Calculated properties

LuNiH4 (Cmcm); DFT (r2SCAN); σ_abs/V for a small spherical nanoparticle in water at λ = 400–700 nm: 21 μm²/μm³; σ_abs/V for a small spherical nanoparticle in water at λ = 700–1350 nm: 14 μm²/μm³
Y4SnGeC (Cmcm); DFT (r2SCAN); σ_abs/V for a small spherical nanoparticle in water at λ = 400–700 nm: 16 μm²/μm³; σ_abs/V for a small spherical nanoparticle in water at λ = 700–1350 nm: 4.8 μm²/μm³
Ba2AuGe (Cmcm); DFT (r2SCAN); σ_abs/V for a small spherical nanoparticle in water at λ = 400–700 nm: 24 μm²/μm³; σ_abs/V for a small spherical nanoparticle in water at λ = 700–1350 nm: 11 μm²/μm³
AgAu (Pmmn); DFT (r2SCAN); σ_abs/V for a small spherical nanoparticle in water at λ = 400–700 nm: 36 μm²/μm³; σ_abs/V for a small spherical nanoparticle in water at λ = 700–1350 nm: 1.2 μm²/μm³